Task: estimate the SevenNet-0 (machine-learned potential) result for ordered Zr0.5Ti0.5Si2 in C2/m.
Answer: volume 15.6 Å³/atom

Task: estimate the EAM (force field) result for intermetallic Fe5Co4Pd in P4/m.
Answer: bulk modulus 186 GPa

Q: What does PET-OMat-S (machine-learned potential) give for NdFeAgSi3 in P-6m2?
A: The lowest optical phonon at the zone centre (negative if imaginary) is 49.66 cm⁻¹.

Task: estimate the MACE-MPA-0 (machine-learned potential) result for intermetallic AgAuPb4 in I422.
Answer: elastic constant C44 10.61 GPa

Q: What does Stillinger-Weber (force field) give for ordered Zn0.5Hg0.5Se0.75Te0.25 in Pm (under 6 GPa)?
A: The volume is 24.3 Å³/atom.

Task: estimate the PBE result for CsCl-type AgLi.
Answer: elastic constant C44 30.23 GPa

Task: estimate the PBE result for Pb3Si4C5Ge2 in Cm (remark: doubtful: it includes the strain energy of another functional's geometry).
Answer: formation energy 0.51 eV/atom

Task: estimate the r2SCAN result for intermetallic Ru3Co2Ni in P4/mmm (cell parameters taken from Fe3Co2Ni).
Answer: density of states within about 0.2 eV of the Fermi level 0.972 states/eV per atom, spin polarisation near the Fermi level 2.46 % and largest spin moment on one atom 1.954 μB

Q: What does PET-MAD-S 1.6 (machine-learned potential) give for Pb6SeTe5 in P2/m (strained +4.5% in shear between [100] and [001])?
A: The energy relative to the unstrained cell is 8.036 meV/atom and the shear stress is 1.702 GPa.

Q: What does r2SCAN+D4 give for the copper sulfide CuS in P42/mmc (under uniaxial strain of +3% in the [110] direction, other dimensions fixed)?
A: The calculated band gap is 0.00 eV.

Task: estimate the PBEsol result for In3AlN3As in Pm.
Answer: mean distance from the As site to its 4 nearest neighbours 2.596 Å

Task: estimate the HSE06@PBE result for HfSi2O6 in C222 (+2% uniaxial strain along [010], other dimensions held).
Answer: calculated band gap 6.54 eV

Q: What does PBEsol give for Ta2Nb3C2N3 in Amm2 (+1.2% (001) biaxial strain)?
A: The density of states within about 0.2 eV of the Fermi level is 0.496 states/eV per atom, the energy relative to the unstrained cell is 6.831 meV/atom and the mean in-plane stress, positive in tension is 8.362 GPa.

Q: What does MEAM (force field) give for intermetallic CoFe in Cmm2 (+4.5% equibiaxial strain in (010), other strain components zero)?
A: The energy relative to the unstrained cell is 61.02 meV/atom and the mean in-plane stress, positive in tension is 16.79 GPa.

Q: What does MACE-MPA-0 (machine-learned potential) give for ordered W0.5Mo0.5N in P63/mmc?
A: The volume is 9.9 Å³/atom.

Task: estimate the PBEsol result for a sheet of chromium sulfide Cr3S4.
Answer: net magnetic moment 1.33 μB/atom

Q: What does PBE give for HfSiO4 in Cmmm (under 3 GPa)?
A: The hole mass (harmonic mean over directions) is 1.664 m_e.

Task: estimate the PET-OMAD-S (machine-learned potential) result for intermetallic Sr2CdInBi4 in I-4m2.
Answer: formation energy -0.48 eV/atom

Q: What does EAM (force field) give for intermetallic Ag3Al in Fm-3m?
A: The volume is 17.7 Å³/atom.

Task: estimate the PET-OMat-S (machine-learned potential) result for NbReS2Se2 in P3m1 (remark: doubtful: it includes the strain energy of another functional's geometry).
Answer: formation energy -0.54 eV/atom

Q: What does PBEsol give for a sheet of TiSeTe?
A: The density of states within about 0.2 eV of the Fermi level is 0.493 states/eV per atom and the mean in-plane Young's modulus of the sheet is 50.71 N/m.

Task: estimate the revPBE result for the zirconium telluride ZrTe in P-6m2 (+1.5% (0001) biaxial strain).
Answer: calculated band gap 0.00 eV

Q: What does PBE give for Ca2ZrSnO6 in P4/mmm?
A: The volume is 13.8 Å³/atom.

Task: estimate the PBE result for Al3NAs2 in I-4m2.
Answer: volume 18.2 Å³/atom